Simulation summary

## MgYGe (I4/mmm, tetragonal), (001) surface, 22.7-Å-thick slab
AM05 results
DOS within ~0.2 eV of E_F: 0.282 states/eV per atom

## BaTiBi3 (P6_3/mmc, hexagonal), (10-10) surface, 19.5-Å-thick slab
r²SCAN results
DOS within ~0.2 eV of E_F: 0.558 states/eV per atom

## MgSc5Ir4 (P4/mmm, tetragonal), (110) surface, 8.9-Å-thick slab
r²SCAN results
DOS within ~0.2 eV of E_F: 0.686 states/eV per atom

## RuCoCu2Al5 (Imm2), (010) surface, 6.2 Å film
MS-PBEl results
DOS within ~0.2 eV of E_F: 0.589 states/eV per atom
spin polarization near the Fermi level: -9.16 %
maximum local spin moment: 1.533 Bohr magnetons

## TaCu2Zn3 (P4/mmm), (110) surface, 4.0 Å film
PBEsol results
remark: doubtful
DOS within ~0.2 eV of E_F: 0.461 states/eV per atom

## YbNi2Si2 (I4/mmm, tetragonal)
optB86b-vdW results
DOS within ~0.2 eV of E_F: 0.605 states/eV per atom

## HfZr4Zn (P4/mmm), (110) surface, 4.4 Å film
optB88-vdW results
DOS within ~0.2 eV of E_F: 1.338 states/eV per atom

## Mg4ScZn5 (P4/mmm, tetragonal), (110) surface, 6.9-Å-thick slab
AM05 results
remark: doubtful: the cells may differ in a second way, such as a distortion that only some of them made, so their differences needn't come from the stated change
DOS within ~0.2 eV of E_F: 0.567 states/eV per atom

## IrAl2 (P-62m, hexagonal)
PBEsol results
DOS within ~0.2 eV of E_F: 0.243 states/eV per atom
shear modulus (VRH average): 80.51 GPa
modulus of elasticity (Hill average): 210.7 GPa
single-crystal elastic constant C11: 331.3 GPa
single-crystal elastic constant C12: 169.3 GPa
single-crystal elastic constant C13: 98.91 GPa

## RhPt4 (R-3m, rhombohedral), (0001) surface, 11.2-Å-thick slab
r²SCAN results
DOS within ~0.2 eV of E_F: 1.810 states/eV per atom

## Au3In4Bi3 (P3m1, trigonal)
r2SCAN+SOC results
remark: doubtful
DOS within ~0.2 eV of E_F: 0.399 states/eV per atom

## Au6CuIn2 (P4_2/mnm, tetragonal), (001) surface, 6.0-Å-thick slab
PBEsol results
remark: doubtful
DOS within ~0.2 eV of E_F: 0.363 states/eV per atom

## Y3C (R-3m, rhombohedral), (11-20) surface, 3.5-Å-thick slab
r2SCAN+SOC results
DOS within ~0.2 eV of E_F: 0.810 states/eV per atom

## BaCa2Mg (P4mm, tetragonal), (110) surface, 11.6-Å-thick slab
r²SCAN results
remark: doubtful
DOS within ~0.2 eV of E_F: 1.281 states/eV per atom

## Ti4SnBiN2 (P-6m2, hexagonal)
HSE12 results
DOS within ~0.2 eV of E_F: 0.404 states/eV per atom

## BaCu2In (R-3m, rhombohedral), (11-20) surface, 4.5-Å-thick slab
HSE06 results
DOS within ~0.2 eV of E_F: 0.775 states/eV per atom

## Zr2W2C3 (R-3m, rhombohedral), (11-20) surface, 4.7-Å-thick slab
HSE12s results
DOS within ~0.2 eV of E_F: 0.319 states/eV per atom

## Hf3RhCo2Al3, (10-10) surface slab, thickness: approx. 12 Å, indexing: ordered cell
WC results
DOS within ~0.2 eV of E_F: 0.750 states/eV per atom

## SrAu2Ge2 (P4/nmm), (110) surface, 8.9 Å film
PBEsol results
DOS within ~0.2 eV of E_F: 0.479 states/eV per atom

## Pd2AuZn, (110) surface slab, ~9 Å thick, outermost Au replaced by Mg
HSE03 results
DOS within ~0.2 eV of E_F: 0.311 states/eV per atom

## TaMoO4 (Cmmm, orthorhombic)
PBEsol results
DOS within ~0.2 eV of E_F: 0.566 states/eV per atom
shear modulus (VRH average): 113.5 GPa
modulus of elasticity (Hill average): 298.6 GPa
Voigt-Reuss-Hill Poisson ratio ν_VRH: 0.315
longitudinal sound velocity v_l (polycrystalline): 7.087 km s⁻¹
S-wave velocity of the polycrystalline material: 3.685 km s⁻¹

## Ti3Rh2Pt2 (C2/m, monoclinic), (001) surface, 18.8-Å-thick slab
HSE06 results
DOS within ~0.2 eV of E_F: 0.487 states/eV per atom

## Cr4Fe (C2/m), (010) surface, 8.0 Å film
r²SCAN results
remark: doubtful
DOS within ~0.2 eV of E_F: 0.895 states/eV per atom
spin polarization near the Fermi level: 4.69 %
maximum local spin moment: 2.911 Bohr magnetons

## HfZr2Cu (P4/mmm, tetragonal), (110) surface, 8.9-Å-thick slab
HISS results
DOS within ~0.2 eV of E_F: 0.952 states/eV per atom